First-principles data

reduced-density amorphous InGaZnO<sub>4</sub> (ρ = 5.53 g cm⁻³), Ga atom (bonded to 4 O; 3.93 Å from the defect) at an O vacancy (charge +2; the missing O was bonded to 2 In, 1 Ga and 1 Zn; nearest metals Ga at 2.2 Å, In at 2.3 Å, In at 2.6 Å, Zn at 3.7 Å and Zn at 3.7 Å); HSE06 on r²SCAN geometries (remark: such values missed their lab check; a learned potential made the glass; includes a lasting rearrangement of the glass); ⁷¹Ga quadrupole coupling constant (C_Q): 23.7 MHz
monoclinic HfO2 [P21/c], Ni on Hf's site, charge 0, spin 1, about C1 symmetry, nucleus: Hf with 7 O at 2.03 to 2.21 Å, 4.11 Å from the atom with the most spin; DFT-HSE06 (remark: hardly checked against measurements for such a metal; the ground state is unsure; the isotropic part lacks core polarization); ¹⁷⁷Hf HFC principal value A<sub>ii</sub> (lowest in magnitude): -7.62 MHz; ¹⁷⁷Hf principal hyperfine coupling constant (middle by magnitude): -7.96 MHz; largest-magnitude principal value of the ¹⁷⁷Hf hyperfine tensor: -8.55 MHz
the gas-phase dissociative electron attachment e⁻ + Ga(NEt2)3 → Ga(NEt2)2 + NEt2⁻; PBE0-D3(BJ)//ωB97X-D3(BJ) (remark: not checked against measurements); minimum energy thermochemically required for the reaction at 0 K: 2.40 eV
gas-phase dissociation GeMe3I⁺ → GeMe2I⁺ + CH3; ωB97M-V//ωB97X-D3(BJ) (remark: not checked against measurements); ΔE<sub>diss</sub>(0 K): 1.49 eV
the reaction Ir(acac)(CO)2* → Ir(CO)2* + acac* on Ir(111) precovered with 1.2 acac per nm², 1.61 nm² cell, acac: acetylacetonate; harmonic transition-state theory on r²SCAN+rVV10//rev-vdW-DF2 (remark: the same calculation in rev-vdW-DF2 missed its lab check on clean surfaces' barriers; the saddle has no imaginary mode on a rigid slab; DFT didn't follow the whole path; may be too fast, as any rise to the separated fragments isn't counted); log10 of the forward rate constant in s⁻¹ at 200 °C: 2.0; log10 of the forward rate constant in s⁻¹ at 300 °C: 3.8; log10 of the forward rate constant in s⁻¹ at 400 °C: 5.0; log10(s<sub>r</sub>) at 300 °C, with s<sub>r</sub> the reactive sticking coefficient without blocking by the layer: 0.0
step in which adsorbed RuCl4 and adsorbed Al react to give adsorbed RuCl3 and adsorbed AlCl on Ru(0001); RPBE//rev-vdW-DF2 (remark: this method puts whole depositions too far uphill); reaction energy with each species adsorbed separately: -0.71 eV
hydroxylated α-Al<sub>2</sub>O<sub>3</sub>(0001) surface with 15.3 bridging OH groups per nm², band of the bend of OH bonded to two Al (the 2nd highest in wavenumber of 4 such; 2 modes per cell) at the reacting site before the step O-H* + SiMe3Cl → O-SiMe3* + HCl, lateral cell size 1.4 nm²; r²SCAN+rVV10 (remark: such values missed their lab check in r2SCAN+rVV10); intensity-weighted band center in the harmonic approximation: 917 cm^-1; vibrational wavenumber in the harmonic approximation with hydrogen exchanged for deuterium: 694 cm^-1
the gas-phase dissociation Mo(NtBu)2(NMe2) → Mo(NtBu)2 + NMe2; PBE0-D3(BJ)//ωB97X-D3(BJ) (remark: not checked against measurements; a ground state's spin is unsure); energy required to break the bond at T = 0 K: 3.54 eV
bare cubic TaN(100), distorted, F atom (bonded to Ta of the surface; one of 3 alike) of reacted ClF3 (split into Cl (on Ta) and 3 × F (on Ta)), coverage 0.65 per nm²; RPBE ΔSCF on r²SCAN+rVV10 geometries (remark: not checked against measurements; the thin slab distorts; the surface is metastable, as it has a lower form; the slab is probably too thin, so it may be 0.4 eV off; other products may be lower); F 1s XPS chemical shift (work function of the adsorbate-free surface added) from the average of the chemically distinct F atoms bonded to Cl in gas-phase ClF<sub>3</sub>: -5.58 eV
Rh [Fm-3m], free-standing 0.67 nm thick (110) film, 5 atomic layers, with 9.8 H atoms/nm² adsorbed in an ordered layer on the top face, 300 K, current along [001]; PBEsol on rescaled r²SCAN geometries (remark: not checked against measurements; functionals differ widely on its moments); G<sub>ball</sub>/W: 10.1 G₀/nm; Sharvin conductance per unit cross section G<sub>Sh</sub>/A: 1.17 ×10¹⁵ S/m²; (G<sub>bal</sub>/A)/(G<sub>bal</sub>/A)_bulk: 0.489; relative conductivity σ/σ<sub>bulk</sub> (constant-τ approximation, same τ for both): 0.242; fraction of the adsorbate-free film's ballistic conductance along the same lattice direction: 0.743
thermal ALD of Mo on Mo(111) from MoOCl4, then N2H4, doses: 10 Pa for 2 s then 100 Pa for 10 s, with 5 s purges; a mean-field microkinetic model on r²SCAN+rVV10//rev-vdW-DF2 (worse than guessing on published processes) (remark: this model missed its lab check; saturation is unsure, as dense layers rebuild the surface; etching; that may be false, as this functional puts deposition too far uphill); net growth per cycle (GPC) of Mo at 300 °C: -1.0 atoms/nm²; net growth per cycle (GPC) of Mo at 400 °C: -1.1 atoms/nm²
Ta [#229], suspended (100)-oriented film, 2.98 nm in thickness,, 18-monolayer film, J ∥ [011], 300 K; DFT-r2SCAN (remark: not checked against measurements); G<sub>ball</sub>/W: 49.5 G₀/nm; Sharvin conductance per unit cross section G<sub>Sh</sub>/A: 1.29 ×10¹⁵ S/m²; (G<sub>bal</sub>/A)/(G<sub>bal</sub>/A)_bulk: 0.757; relative conductivity σ/σ<sub>bulk</sub> (constant-τ approximation, same τ for both): 0.666
cubic BN, C-on-B substitution (CB), charge state q = 0, spin S = 1/2, defect density 1×10²⁰ cm⁻³; HSE06 (partly with r²SCAN force constants) + T-matrix and Boltzmann transport (remark: the same calculation in r2SCAN missed its lab check; leaves out scattering by the defect's spin or reorientation); mean phonon scattering rate at 3 THz due solely to defect-induced IFC changes: 0.038 ns⁻¹; mean phonon scattering rate at 4 THz due solely to defect-induced IFC changes: 0.13 ns⁻¹; mean phonon scattering rate at 6 THz due solely to defect-induced IFC changes: 0.71 ns⁻¹; mean phonon scattering rate at 8 THz due solely to defect-induced IFC changes: 2.7 ns⁻¹; mean phonon scattering rate at 12 THz due solely to defect-induced IFC changes: 25 ns⁻¹; mean phonon scattering rate at 16 THz due solely to defect-induced IFC changes: 63 ns⁻¹
SiMe3F adsorbed on bare Si(100), with buckled dimers (p(2×2)), coverage 0.85 per nm², reacted: split into SiC3H9 (on Si) and F (on Si), 1 Si-F bond opened; r²SCAN+rVV10 (remark: this method missed its lab check; other products may be lower); energy of reactive adsorption from the gas phase, negative for exothermic adsorption: -2.10 eV
Cl at the coincidence interface of Ir(111) with Ti-terminated TiN(111), one solute atom per 1.02 nm², matched at 16:13 surface cells, rotated by 13.9°, TiN strained by 0.8% and 0.8%; DFT-PBEsol (remark: the same calculation in r2SCAN missed its lab check; an idealized interface, with no sites tried inside the TiN; the conductor would break within itself first); Rice-Wang ΔW<sub>sep</sub> per solute, solute retained on the cleaved Ir surface (< 0 embrittling): -4.39 eV
substrate-free ZrO<sub>2</sub> film 5 cation layers thick, cut parallel to the (010) plane of the non-polar Pbcn crystal, indexed with a = 5.0 Å, b = 5.6 Å, c = 5.2 Å, no adsorbates; one-shot HSE06 on r²SCAN+rVV10 orbitals and geometries (remark: not checked against measurements; the Pbcn crystal isn't quite a minimum; it may have no barrier to the lower form; only metastable); surface formation energy (mean of both faces): 2.43 J m⁻²; excess energy over the monoclinic bulk crystal (space group P21/c): 900.0 meV per cation